First-principles data

At the HSE06 level, GaAlB2Sb4 (space group Pmm2) (+1% biaxial strain in the (001) plane) shows a cell volume per atom of 23.5 A^3/atom.

According to r²SCAN+D3(BJ), Mg2HgZnTe4 (space group R3m) has a theoretical smallest valence-to-conduction band gap at the same k-point of 1.016 eV.

According to PBEsol, Ti4HfC4 (space group I4/m) (remark: without LO-TO splitting) has a maximum zone-center phonon frequency (no LO-TO splitting) of 652 1/cm.

According to rev-vdW-DF2, PbCdSn2Sb4 (space group I-4) (+1.6% biaxial strain in the (001) plane, other dimensions held) has a mean density of states in a window of roughly ±0.2 eV centred on EF of 0.402 states/eV per atom.

At the HSE06 level, Al2ZnGeN4 (space group I-4) (remark: without LO-TO splitting) shows a maximum zone-center phonon frequency (no LO-TO splitting) of 746 1/cm.

According to Tersoff (force field), wurtzite Si0.5Ge0.5 (space group P6_3mc) (at 3 GPa) has a cell volume per atom of 20.6 A^3/atom.

At the GAM level, CdHg2ZnTeS3 (space group Amm2) (+2.25% shear strain between [010] and [001]) shows a lowest zone-center optical phonon frequency (negative if imaginary) of 21.01 1/cm.

According to HSE06, Pd3CuAg2 (space group P-3m1) has a compression modulus of 128 GPa.

At the HSE06 level, CrCdInF6 (space group P312) shows a theoretical energy band gap of 4.27 eV.

At the r2SCAN level, CaPdTe (space group F-43m) shows a cell volume per atom of 24.5 A^3/atom.

According to PBEsol, Zn4SSeTe2 (space group P3m1) (remark: without LO-TO splitting) has a maximum zone-center phonon frequency (no LO-TO splitting) of 308 1/cm.

At the WC level, SrNi2Zn3 (space group P6/mmm) shows a cell volume per atom of 16.1 A^3/atom.

According to PET-OMAD-S (machine-learned potential), stannite Cu2ZnSiTe4 (space group I-42m) (+0.75% uniaxial strain along [110]) has a strain energy of 0.290 meV per atom and an axial stress under uniaxial loading (tensile positive) of 0.482 GPa.

At the r2SCAN level, Sc2Rh3In2 (space group R-3m) shows a ρph(300 K) in the ab plane of 14.64 micro-ohm cm, a phonon-limited electrical resistivity ρc at room temperature of 12.67 micro-ohm cm, an electron-phonon interaction constant lambda of 0.215 and an electronic MFP λe (T = 300 K) of 12.19 nm.

According to PBEsol, CoTaO3 (space group R-3) has a compression modulus of 162 GPa.

According to r2SCAN, Ni2CuIn (space group Pmmm) has a formation energy per atom of -0.01 eV/atom.